Simulation summary

| Formula | Space group | Theory | Maximum PM-phase persistent d-shell moment [μB] | max. d-shell μ_inst [μB] |
|---|---|---|---|---|
| Mn7N2Pd | P4/mmm | PBEsol+DMFT | 3.335 | 3.542 |